When C-type O9P3Rh (Cc) is calculated with r²SCAN, the occupation n_4d per Rh atom is 7.2, the VBM-referenced center of mass of the occupied Rh 4d partial DOS is -1.98 eV, the occupation n_3p per P atom is 1.0, the VBM-referenced center of mass of the occupied P 3p partial DOS is -7.05 eV, the occupation n_2p per O atom is 4.8 and the VBM-referenced center of mass of the occupied O 2p partial DOS is -4.60 eV.